Task: estimate the r2SCAN result for the N-N pair (N<sub>O</sub>–N<sub>O</sub>) in alpha-alumina [R-3c, #167] (net charge 0 e).
Answer: Bader charge of one Al atom 1.7 Å from the defect center 2.48 e, Al Bader charge (mean of 2 atoms, 2.3 Å from defect centre) 2.50 e, Al Bader charge (mean of 2 atoms, 2.4 Å from defect centre) 2.49 e, Bader charge of one O atom 2.4 Å from the defect center -1.67 e, O Bader charge (mean of 2 atoms, 2.5 Å from defect centre) -1.67 e and Bader charge of one O atom 2.6 Å from the defect center -1.68 e

Q: What does r2SCAN give for O on N's site in wurtzite AlN [P63mc] (charge -1)?
A: The Bader charge of one Al atom 1.7 Å from the defect center is 2.41 e, the Al Bader charge (mean of 2 atoms, 1.8 Å from defect centre) is 2.37 e, the N Bader charge (mean of 3 atoms, 2.6 Å from defect centre) is -2.39 e, the Bader charge of one N atom 2.7 Å from the defect center is -2.40 e, the Bader charge of one Al atom 2.8 Å from the defect center (lower value of the 2 types at that distance) is 1.25 e and the q<sub>Bader</sub>(Al) at 2.8 Å from the defect centre (mean of 2 atoms, higher-valued of 2 distinct sets there) is 2.40 e.

Task: estimate the r²SCAN on r²SCAN+rVV10 geometries result for an Al atom (bonded to 3 Cl, and to O of the surface) of intact adsorbed AlCl3 on α-cristobalite SiO<sub>2</sub>(101) surface with 2.4 OSi(CH3)3 and 2.4 OH groups per nm² (adsorbed at an areal density of 0.61/nm²) (remark: one of several forms of this termination).
Answer: ground-state QTAIM charge of Al 2.40 e, net Bader charge of the core-ionized aluminum atom, core-hole charge included 2.64 e and Bader electrons gained by the adsorbate upon core-hole creation (overestimates the charge transfer) 0.17

Task: estimate the r2SCAN result for an interstitial Al atom in OSG (SiCOH) with two methyl groups per three Si atoms (net charge +1, mean of the cells) (remark: the glass is a bond-switching model).
Answer: Bader charge of Al in the initial state of the migration 2.46 e, M<sub>tot</sub> (initial state of migration) 0 Bohr magnetons, minimum Al–neighbour separation at the beginning of the migration path 1.56 Å and strain energy of the amorphous host at the initial state of the hop 7.16 eV

Q: What does r²SCAN on r²SCAN+rVV10 geometries give for a surface Al atom (bonded to 6 Ni and 4 Al, and to B of the adsorbate; level with the adsorbate-free surface's top heavy atom; one of 2 alike) beside reacted B2H6 (split into B2H5 (on Al and Ni) and H (on Ni)) on bare NiAl(110) (coverage 1.08 per nm²) (remark: other products may be lower)?
A: The ground-state QTAIM charge of Al is 1.75 e, the net Bader charge of the core-ionized aluminum atom, core-hole charge included is 0.17 e and the spread of the Al 2p3/2 initial-state shifts across like atoms (highest minus lowest) is 0.07 eV.

Q: What does r²SCAN on r²SCAN+rVV10 geometries give for a surface Al atom (bonded to 6 Ru and 2 Al, and to F of the adsorbate; 0.1 Å above the adsorbate-free surface's top heavy atom; one of 2 alike) beside intact adsorbed MoF6 on bare RuAl(110) surface (adsorbed at an areal density of 1.00/nm²) (remark: partly dissociated, with a bond stretched by over 18%; at best metastable, as a reacted form is lower)?
A: The ground-state QTAIM charge of Al is 1.98 e and the net Bader charge of the core-ionized aluminum atom, core-hole charge included is 0.75 e.

Q: What does r2SCAN give for an extra Al atom in amorphous Y2Si2O7 (charge +3, mean over cells) (remark: a learned potential made the glass)?
A: The Bader charge of Al in the initial state of the migration is 2.59 e, the M<sub>tot</sub> (initial state of migration) is 0 Bohr magnetons, the minimum Al–neighbour separation at the beginning of the migration path is 1.80 Å and the strain energy of the amorphous host at the initial state of the hop is 6.72 eV.

Task: estimate the r2SCAN result for an extra Al atom in amorphous SiBCN with 8% H (charge +1, mean over cells) (remark: the glass is a bond-switching model; the guest binds to a flaw of the glass in some cells).
Answer: Bader charge of Al in the initial state of the migration 2.51 e, M<sub>tot</sub> (initial state of migration) 0 Bohr magnetons, minimum Al–neighbour separation at the beginning of the migration path 1.82 Å and strain energy of the amorphous host at the initial state of the hop 4.19 eV

Q: What does r²SCAN+rVV10 give for an isolated Al atom on suspended defect-free single-layer h-BN, strained 2% biaxially in tension (in its adsorbed configuration)?
A: The Bader partial charge of aluminum is 0.22 e, the Hirshfeld spin moment of Al is 0.64 Bohr magnetons, the M<sub>tot</sub> is 1 Bohr magnetons, the minimum Al–N distance is 2.48 Å and the minimum Al–B distance is 2.80 Å.

Task: estimate the r2SCAN result for aluminum interstitial in amorphous Ti<sub>35</sub>Al<sub>15</sub>N<sub>50</sub> (inserted into the largest voids, then relaxed, average over sites) (remark: a learned potential made the glass).
Answer: QTAIM charge of Al at the saddle point of the hop with the smallest migration barrier 2.15 e, Bader volume of Al at the saddle point of the lowest-barrier hop 6.1 Å3, magnetic moment of Al at the saddle point of the lowest-barrier hop 0.0 Bohr magnetons and nearest-neighbour distance of Al at the saddle point of the lowest-barrier hop 1.80 Å

Task: estimate the r²SCAN+rVV10 result for one Al atom on defect-free freestanding single-layer 1T-HfS<sub>2</sub> (in its adsorbed configuration).
Answer: Bader partial charge of aluminum 1.06 e and minimum Al–S distance 2.56 Å

Q: What does r2SCAN give for Al diffusion by exchange with a vacancy in TiN (titanium nitride) [Fm-3m, #225] (substituting for Ti, as a complex with a vacant Ti site)?
A: The Bader charge on Al at the saddle point is 2.54 e, the magnetic moment of Al at the transition state is 0.0 Bohr magnetons, the saddle-point relaxation volume is 1.1 Å3 and the closest Al-N contact in the saddle-point configuration is 1.88 Å.

Task: estimate the r2SCAN result for Al on Mo's site in MoP [P-6m2].
Answer: partial charge on aluminum from Bader analysis 2.13 e, Al site moment, m(Al) 0.0 Bohr magnetons, V<sub>rel</sub> 2.8 Å3, minimum Al-P distance 2.51 Å and minimum Al-Mo distance 3.17 Å

Q: What does r2SCAN give for an extra Al atom in amorphous Ru50Ta50 (relaxed from the largest voids, mean over sites) (remark: a learned potential made the glass)?
A: The Bader charge of Al at rest is 1.57 e, the Bader volume of Al at its equilibrium site is 7.0 Å3, the on-site magnetic moment of aluminum in its relaxed configuration is 0.0 Bohr magnetons and the nearest-neighbor distance of Al in the relaxed structure is 2.43 Å.

Q: What does r2SCAN give for an Al atom (bonded to 2 O at 1.80 to 1.85 Å, 3 W at 2.61 to 3.24 Å and 1 Al at 2.81 Å; 2.1 Å into the amorphous Al2O3 from the electrode's outer plane) in a stack of amorphous Al<sub>2</sub>O<sub>3</sub> MIM capacitor with W(110) electrodes (remark: one small model of the interface; the stack has a lower, rebuilt form)?
A: The ground-state QTAIM charge of Al is 2.02 e and the electron accumulation on the atom upon its core ionization, counted over bands within approx. 1 eV of the Fermi level is 0.05.

Task: estimate the r2SCAN result for aluminum interstitial in amorphous TiN (inserted into the largest voids, then relaxed, average over sites) (remark: a learned potential made the glass).
Answer: Bader charge of Al at rest 1.83 e, Bader volume of Al at its equilibrium site 7.2 Å3, on-site magnetic moment of aluminum in its relaxed configuration 0.0 Bohr magnetons and nearest-neighbor distance of Al in the relaxed structure 1.89 Å

Q: What does r²SCAN on r²SCAN+rVV10 geometries give for a surface Al atom (bonded to 9 Al, and to N of the adsorbate; 0.3 Å above the adsorbate-free surface's top heavy atom) beside intact adsorbed aniline on Al(111) (clean surface) (adsorbed at an areal density of 0.91/nm²)?
A: The ground-state QTAIM charge of Al is 0.50 e and the net Bader charge of the core-ionized aluminum atom, core-hole charge included is -0.79 e.

Task: estimate the r2SCAN result for aluminum interstitial in amorphous TaC (inserted into the largest voids, then relaxed, average over sites) (remark: a learned potential made the glass).
Answer: QTAIM charge of Al at the saddle point of the hop with the smallest migration barrier 1.88 e, Bader volume of Al at the saddle point of the lowest-barrier hop 6.7 Å3, magnetic moment of Al at the saddle point of the lowest-barrier hop 0.0 Bohr magnetons and nearest-neighbour distance of Al at the saddle point of the lowest-barrier hop 1.99 Å

Task: estimate the r²SCAN+rVV10 result for a lone aluminum (Al) atom on free-standing pristine monolayer 1H-MoS<sub>2</sub>, lattice stretched 6% in both in-plane directions (in its adsorbed configuration).
Answer: Bader partial charge of aluminum 1.02 e, minimum Al–S distance 2.59 Å and minimum Al–Mo distance 3.19 Å

Q: What does r2SCAN give for Al on Ta's site in TaC [Fm-3m]?
A: The partial charge on aluminum from Bader analysis is 2.48 e, the Al site moment, m(Al) is 0.0 Bohr magnetons, the V<sub>rel</sub> is -2.6 Å3 and the minimum Al-C distance is 2.19 Å.

Q: What does r2SCAN give for the Al-vacancy pair (Al<sub>Ge</sub>–Va<sub>O</sub>) in rutile germanium dioxide (charge +1, atom: Al with 5 O at 1.76 to 1.88 Å, part of the defect)?
A: The Al Bader charge q (ground state) is 2.51 e.

Task: estimate the r2SCAN result for Al diffusion by exchange with a vacancy in TiRu [Pm-3m, #221] (substituting for Ti, as a complex with a vacant Ti site).
Answer: Q<sub>Bader</sub>(Al), lowest-energy state 1.86 e, μ(Al) in the lowest-energy state 0.0 Bohr magnetons, relaxation volume in the lowest-energy state -8.4 Å3, minimum Al-Ru distance in the ground state 2.66 Å and minimum Al-Ti distance in the ground state 3.01 Å

Q: What does r2SCAN give for aluminum interstitial in amorphous Y<sub>2</sub>O<sub>3</sub> (net charge +3, mean of the cells) (remark: a learned potential made the glass)?
A: The Q<sub>Bader</sub>(Al) at the saddle point of the migration path is 2.54 e, the saddle-point net spin moment for migration is 0 Bohr magnetons, the shortest interatomic distance to Al at the migration transition state is 1.74 Å and the distortion energy of the amorphous matrix at the saddle point for migration is 6.29 eV.

Q: What does r²SCAN on r²SCAN+rVV10 geometries give for an Al atom (in C2H6Al; bonded to 2 C, and to 4 W of the surface) of reacted AlMe2Cl (split into C2H6Al (on W) and Cl (on W)) on bare W(110) (coverage 0.88 per nm²) (remark: other products may be lower)?
A: The ground-state QTAIM charge of Al is 1.80 e, the net Bader charge of the core-ionized aluminum atom, core-hole charge included is 0.86 e and the Bader electrons gained by the adsorbate upon core-hole creation (overestimates the charge transfer) is 1.66.

Task: estimate the r²SCAN (VASP) result for Al substituting for Ga at the (110) antiphase boundary in GaP (gallium phosphide) [F-43m, #216] (after in-plane rigid-body translation from the ideal configuration, in the 0 charge state).
Answer: Q<sub>Bader</sub>(Al), site nearest the fault plane 2.0 e, distance from Al on the site closest to the fault plane to its nearest P neighbor 2.349 Å, distance of the Al atom from its nominal position when occupying the site nearest the fault plane 0.07 Å, Bader charge of Al far from the fault 2.1 e, smallest aluminum–phosphorus separation well away from the fault 2.356 Å and off-site shift Δr(Al) at a site remote from the fault 0.00 Å

Q: What does r2SCAN give for the Al-O pair (Al<sub>Zn</sub>–O<sub>i</sub>) in InGaZnO<sub>4</sub> (IGZO) [P2/m, #10] (Ga and Zn ordered in rows, charge +1, on the O site with 2 Ga at 1.89 to 1.90 Å and 2 Zn at 1.99 to 2.34 Å, atom: Al with 5 O at 1.81 to 1.91 Å, part of the defect)?
A: The Al Bader charge q (ground state) is 2.51 e.

Q: What does r2SCAN give for Al on Ga's site at the extrinsic stacking fault on (0001) in GaN [P63mc] (charge 0)?
A: The Q<sub>Bader</sub>(Al), site nearest the fault plane is 2.49 e, the nearest-neighbor distance of Al on the site nearest the fault plane is 1.897 Å, the Bader charge of Al far from the fault is 2.50 e, the distance between Al and its closest neighboring atom, far from the fault is 1.896 Å and the defect relaxation volume away from the fault, in the bulk-like region is -2.0 Å3.

Task: estimate the r2SCAN result for Al substituting for Si at the (0001) single Shockley-type stacking fault, (4,2) in Zhdanov notation, in SiC (silicon carbide) [P6<sub>3</sub>mc, #186] (6H polytype, Zhdanov stacking sequence running towards the silicon face, in the -1 charge state).
Answer: Q<sub>Bader</sub>(Al), site nearest the fault plane 2.40 e, nearest-neighbor distance of Al on the site nearest the fault plane 1.972 Å, Bader charge of Al far from the fault 2.40 e and distance between Al and its closest neighboring atom, far from the fault 1.974 Å